DFT results

Q: What does DFT (r2SCAN) give for BaY2Pt9 (No. 166)?
A: The density of states at the Fermi level with spin-orbit coupling is 0.68 per eV per atom.